Simulation summary

- β-gallia, substitutional Ni impurity at the Ga site, octahedral Ga site, charge +1, no free-carrier scattering, 1e20 defects/cm³, axes b < c < a: HSE06 (partly with r2SCAN force constants) + T-matrix and Boltzmann transport (remark: the same calculation in r2SCAN missed its lab check on dopants that give free carriers; the defect's scattering is probably a little low; the change in the bonds probably reaches beyond the atoms calculated) lattice thermal conductivity along the a axis at 300 K 11.7 W m-1 K-1, lattice contribution to the thermal conductivity along [010] at 300 K 18.6 W m-1 K-1, lattice thermal conductivity κL along c* at 300 K 15.7 W m-1 K-1
- wurtzite beryllia (P63mc), H in an interstitial position, net spin 0 μB at charge +1 and 1 μB at charge 0, in a metastable form at charge 0: HISS (remark: one charge is never the lowest (negative U); the carrier changes its orbital on the way; from an extrapolated curve; such barriers missed their lab check, and real ones can be far lower) classical activation energy for electron capture at charge +1, from the CC diagram 0.00 eV
- InGaZnO4 in the amorphous phase, O atom (bonded to 1 In and 3 Zn; 3.72 Å from the defect) at an O vacancy (charge +2; the missing O was bonded to 1 In, 1 Ga and 2 Zn; nearest metals Zn at 2.2 Å, Zn at 2.4 Å, Ga at 2.5 Å, In at 2.6 Å and Ga at 3.5 Å): LAK on r2SCAN geometries (remark: such values missed their lab check; a learned potential made the glass) ¹⁷O quadrupolar coupling constant C_Q 3.25 MHz
- hydroxylated monoclinic HfO2(-111), with 2.3 terminal OH and 2.3 bridging OH per nm², C atom (bonded to O and 2 C; one of 2 alike) of intact adsorbed 2,2,6,6-tetramethyl-3,5-heptanedione (enol), coverage 0.57 per nm²: r2SCAN ΔSCF on r2SCAN+rVV10 geometries (remark: not checked against measurements; at best metastable, as a reacted form is lower; less sure, as electrons probably drifted into a level that the hole pulls down) core-level C 1s binding-energy shift (relative to C bonded to O and 2 C in gaseous Hthd, a mean over 2 such atoms) 0.20 eV, final-state (screening) part of the C 1s shift (relative to C bonded to O and 2 C in gaseous Hthd, a mean over 2 such atoms) -1.20 eV
- SiH2Cl2 adsorbed on Si-terminated tetragonal WSi2(112) precovered with 4.8 CH3 per nm², 1.24 nm² cell: r2SCAN+rVV10//rev-vdW-DF2 (remark: the same calculation in rev-vdW-DF2 missed its lab check on clean surfaces) ΔE_ads (negative for stable adsorption) -0.29 eV, ΔE_ads relative to the clean surface (positive = weaker adsorption) 0.10 eV
- gaseous GaCl(OH)2, name: chlorodihydroxogallium: binary-encounter-Bethe (BEB) theory on G0W0 levels//ωB97X-D3(BJ) (remark: this method missed its lab check) maximum total ionisation cross section by electron impact 9.75 Å²
- HCl adsorbed on the clean IrO2(110) surface, coverage 0.83 per nm², reacted: split into Cl (on Ir) and H (on O), 1 Cl-H bond opened: RPBE (remark: the same calculation in r2SCAN+rVV10 missed its lab check; the thin slab distorts) reactive adsorption energy relative to the gas-phase molecule (negative = exothermic) -2.09 eV
- the reaction SiH2I2* → SiHI2* + H* on Co/Si-terminated CoSi(100) precovered with 13.7 Si per nm², 1.17 nm² cell: optB88-vdW//rev-vdW-DF2 (remark: the same calculation in rev-vdW-DF2 missed its lab check on clean surfaces' barriers) Ea from the adsorbed reactant 0.39 eV, activation energy of the reverse reaction from the separately adsorbed products 1.47 eV, apparent activation barrier, referenced to the gas-phase reactant -0.32 eV
- Si4O5N2 glass, reaction Si-O + H2 → Si-H + H-O of one molecule with one Si-O bond, at one 1.62 Å bond picked as typical, with the attacked Si bonded to 3 O and 1 N, and the leaving O to 2 Si at an angle of 124° to the bond: transition-state theory on r2SCAN+rVV10 (remark: not checked against measurements; a learned potential made the glass; the attacked bond doesn't fully break; no tunnelling or back reaction) log10(A/s⁻¹) at 25 °C (ZPE term included in A) 10.0, log10 of the reaction rate constant k in s⁻¹ at 400 °C, starting from the molecular precursor state beside the bond -9.5, log₁₀ of the pseudo-first-order rate constant per bond in s⁻¹, in equilibrium with gas at 1 bar and 400 °C -13.3, log10(A/s⁻¹) at 400 °C (ZPE term included in A) 10.1, log10 of the reaction rate constant k in s⁻¹ at 900 °C, starting from the molecular precursor state beside the bond -1.3, log₁₀ of the pseudo-first-order rate constant per bond in s⁻¹, in equilibrium with gas at 1 bar and 900 °C -4.9
- the gas-phase oxidative addition RhCl3 + H2O → RhH(OH)Cl3: ωB97X-D3(BJ) (remark: a ground state's spin is unsure) entropy of activation at 298 K and 1 bar relative to the separated reactants on the triplet path -137.1 J/(mol K), zero-point vibrational energy (ZPVE) contribution to the enthalpy of activation from the isolated reactants on the triplet surface -2.6 kJ mol⁻¹
- 2H-molybdenum(IV) sulfide, pair made of a substitutional Nb impurity at the Mo site and a substitutional O impurity at the S site, 2H polytype, at the measured lattice, charge -1, Cs symmetry, local vibrational mode: the highest of 4: GGA-PBEsol harmonic vibrational wavenumber 538 cm-1
- the gas-phase abstraction Ir(EtCp)(CO)2 + H → Ir(cyclo[C(CH2CH2)CHCHCHCH])(CO)2 + H2: ωB97X-D3(BJ) length of the reacting C–H bond in the first reactant 1.10 Å, Mayer bond order in reactant 1 of the C–H bond involved in the reaction 0.97, Hirshfeld charge of Ir in the first reactant 0.04 e, Hirshfeld atomic charge of the carbon at the reaction centre in the first reactant -0.12 e
- O at the Σ = 9 (114)[1-10] symmetric tilt grain boundary in fcc Ir, substituting for Ir, 0.8 solute atoms per nm²: r²SCAN (remark: a lower structure may exist) minimum O-Ir internuclear distance 2.07 Å, Bader partial charge on the O solute -0.91 e, normal expansion relative to the clean grain boundary -0.01 Å
- GaN(10-10) with NH2 and H coadsorbed on all surface Ga and N sites, respectively (one per site), reaction NH2* + H2O2 → OOH* + NH3 (surface group's replacement), 0.99 nm² cell: rev-vdW-DF2//r2SCAN+rVV10 (remark: not checked against measurements) reactant adsorption energy (negative if bound) -0.82 eV, reaction energy after byproduct desorption, relative to the separated reactants -0.52 eV, reaction energy ΔE at the best site sampled, with reactants and products at infinite separation -0.78 eV, ΔE_rxn from separated reactants to products still adsorbed on the surface -0.01 eV
- H2O2-induced Ge–Ge bond oxidation in a Ge(OH)F2-GeH3 cluster modeling elemental Ge under aqueous conditions, 3 further explicit waters, etchant at 1 mol/L, multistep oxidation: ωB97M-V/SMD//B3LYP-D4 (remark: this method missed its lab check) electronic energy of the product complex relative to the isolated reactants -417.5 kJ mol⁻¹
- the reaction Al(C2H5)2(Cp)* → Al(C2H5)2* + (Cp)* on Al/Co-terminated CoAl(110): harmonic transition-state theory on rev-vdW-DF2 (remark: this method missed its lab check on barriers; an adsorbate's ring lies on the surface, and has nearly left its metal; the program warned about an electronic state; no saddle was found on the path) log10 of the forward rate coefficient in s⁻¹ at 200 °C 9.2, log10 of the forward rate coefficient in s⁻¹ at 300 °C 10.3, log10 of the forward rate coefficient in s⁻¹ at 400 °C 11.1
- Si(100)-(2×1):H, one H per surface dimer atom, reaction Si-H* + Sb(NMe2)3 → Si-Sb(NMe2)2* + HNMe2 (ligand exchange on a hydrogen-ended surface), 1.18 nm² cell: transition-state theory on r2SCAN+rVV10 (remark: not checked against measurements) log10 of the rate constant in s⁻¹ from the adsorbed state at 100 °C 6.1, log10 of the rate constant in s⁻¹ from the adsorbed state at 200 °C 7.5, log10 of the rate constant in s⁻¹ from the adsorbed state at 300 °C 8.3, log10 of the rate constant in s⁻¹ from the adsorbed state at 400 °C 9.0
- clean Mo(110), band of the symmetric Mo-C stretch of CH2 bonded to C and three Mo (mixed with the skeletal bend at CH2 bonded to C and three Mo; skeletal bend at Mo bonded to C and 10 Mo; one mode per cell) at the reacting site after the step ZnEt2 → ZnEt* + Et*, 1.1 nm² cell: r2SCAN+rVV10 (remark: not checked against measurements; the product may have lower forms) surface-normal component of the infrared intensity per cell 0.0 km/mol
- OH-terminated α-cristobalite SiO2(101) with 4.9 OH nm⁻² as single silanols, reaction O-H* + SiH3Me → O-SiH2Me* + H2 (first ligand exchange), 1.63 nm² cell: transition-state theory on HSE06-D3(BJ)//r2SCAN+rVV10 with a ωB97M-V cluster correction (remark: r2SCAN+rVV10 missed its lab check on barriers) log_10 r for barrier crossing from the gas phase (r in s⁻¹ per unoccupied site, p = 1 Torr, T = 100 °C) -16.9, log_10 r for barrier crossing from the gas phase (r in s⁻¹ per unoccupied site, p = 1 Torr, T = 200 °C) -13.0, log_10 r for barrier crossing from the gas phase (r in s⁻¹ per unoccupied site, p = 1 Torr, T = 300 °C) -10.5, log_10 r for barrier crossing from the gas phase (r in s⁻¹ per unoccupied site, p = 1 Torr, T = 400 °C) -8.7, log10 of the rate constant (s⁻¹) for reaction from the adsorbed state at 100 °C -11.2, log10 of the rate constant (s⁻¹) for reaction from the adsorbed state at 200 °C -6.5
- Al- and H-doped o-Hf0.5Zr0.5O2 (Pca2₁), Al on 3.12% of cation sites and H on 1.56% of anion sites, stress-free, one quasi-random Zr16Hf15AlO63H cell, uniform polarization reversal with oxygen crossing the cation planes, through Pbcm: GGA-PBEsol (remark: not checked against measurements) transition-state energy for polarization switching, relative to the initial polar state 147.8 meV per formula unit, E_reversed − E_initial (dopants fixed in place) 16.7 meV per formula unit, spontaneous polarisation along c, taken as half the switched charge 69.5 μC cm⁻²
- amorphous Ga-Zn mixed oxide with a molar Ga-to-Zn ratio of 1:1, O atom (bonded to 4 Zn; 3.06 Å from the defect) at interstitial H (charge +1; as a hydroxyl; nearest metals Zn at 2.2 Å, Ga at 2.3 Å, Zn at 2.4 Å, Zn at 2.6 Å and Ga at 2.6 Å): HSE06 on r2SCAN geometries (remark: such values missed their lab check; a learned potential made the glass) ¹⁷O quadrupolar coupling constant C_Q 1.85 MHz
- bare Nb(110), etch step CF4(g) → CF (on 3 Nb) + 3 F (each on 3 Nb) (CF4 breaking its C-F bond), 1.23 nm² cell: r2SCAN+rVV10 ΔZPE of activation from the adsorbed state -0.07 eV, ZPVE correction to the saddle-point energy relative to isolated reactants -0.06 eV, zero-point energy change upon adsorption prior to reaction 0.01 eV, ZPE correction to the reaction energy (separated reactants → product) -0.16 eV
- 1T-hafnium disulphide, K in an interstitial position, in the growth that favours it most, with chemical potentials relative to the elements of -1.95 eV for K: r2SCAN+rVV10 with HSE06 band edges + a hydrogenic model with r2SCAN's band mass (remark: a lower state may be missing; not converged with the cell's size; not checked against measurements) defect formation energy of the 0 charge state for EF at the valence band edge 1.77 eV
- tetragonal polymorph of HfO2 (P42/nmc) with 12.5% of its cation sites taken by Sc and 6.25% by W, stress-free, one quasi-random Hf26Sc4W2O64 cell: GGA-PBEsol (remark: not checked against measurements; the tetragonal cell is distorted, and is tetragonal only on average) shortest lattice parameter of the pseudocubic cell 5.042 Å, bpc (apc ≤ bpc ≤ cpc) 5.068 Å, max(apc, bpc, cpc) 5.156 Å
- zinc-blende InP (F-43m), Ge on P's site, net spin 1 μB at charge 0 and 0 μB at charge -1: HSE06 offset ΔQ of the potential energy curve minima for charge states 0 and -1 2.36 amu^½ Å, peak atomic displacement for the 0/-1 charge-state pair 0.10 Å
- CaF2 (Fm-3m), Br on F's site: G0W0 from r2SCAN + r2SCAN relaxation energies (remark: a charge may not be stable; the host's gap may be too narrow; not converged with the cell's size; not checked against measurements) (+1/0) defect level above the top of the valence band 3.08 eV
- CuInP2S6-type monolayer of CuBiP2S6 at the transition state of uniform polarization reversal, the polar form is taken with its dipole pointing up, doped by two symmetric gates, carriers at 300 K, atoms held fixed: GGA-PBEsol (remark: not checked against measurements) electronic free energy relative to its polar form with 10×10¹³ holes per cm² 63.48 meV per 10-atom cell, electronic free energy relative to its polar form with 3×10¹³ holes per cm² 123.35 meV per 10-atom cell, electronic free energy relative to its polar form with 1×10¹³ holes per cm² 148.47 meV per 10-atom cell, electronic free energy relative to its polar form with no carriers 162.61 meV per 10-atom cell, electronic free energy relative to its polar form with 1×10¹³ electrons per cm² 155.21 meV per 10-atom cell, electronic free energy relative to its polar form with 3×10¹³ electrons per cm² 141.03 meV per 10-atom cell
- gas-phase reaction RuCl4 + N2H4 → Ru(NH2NH)Cl3 + HCl: PW6B95-D3(BJ)//ωB97X-D3(BJ) (remark: the same calculation in ωB97M-V missed its lab check on transition metals' reaction enthalpies; a ground state's spin is unsure) ΔH_rxn at 298 K -60.2 kJ mol⁻¹
- bare Ge(100), with buckled dimers (p(2×2)), Cl atom (in Cl2Ge; bonded to Ge, and to Ge of the surface; one of 2 alike) of reacted GeCl4 (split into Cl2Ge (on Ge) and 2 × Cl (on Ge)), coverage 0.78 per nm²: r2SCAN+rVV10 (remark: other products may be lower) r(Cl-Ge) 2.44 Å, Cl–Ge(surf) bond length 2.44 Å, height above the topmost non-hydrogen atom of the adsorbate-free surface 1.8 Å
- N2H4(a) → NH2NH(a) + H(a) on Ru(10-15) precovered with 0.6 p-cymene/nm², 1.69 nm² cell, cymene: p-cymene: rev-vdW-DF2 (remark: not checked against measurements; the search may have missed a lower arrangement of the layer) surface reaction energy ΔE, each adsorbate in its own cell -0.42 eV
- Ag interstitial in a-LaAlO3, charge +1, mean over cells: r2SCAN+rVV10 on r2SCAN geometries (remark: not checked against measurements; a learned potential made the glass) Em (10 Å, from lowest-energy site) 1.97 eV
- clean (10-10) surface of AlN, reaction B(C2H5)3(g) → B(C2H5)2* + C2H5* (dissociative adsorption; B(C2H5)2 goes to the N atom and C2H5 to the Al atom) at two bonded surface atoms (bare Al and bare N), 1.23 nm² cell: r2SCAN+rVV10 TS bond length of the new B-N bond 1.58 Å, TS bond length of the new C-Al bond 2.11 Å, saddle-point distance R(B···C) of the bond broken in the reaction 2.01 Å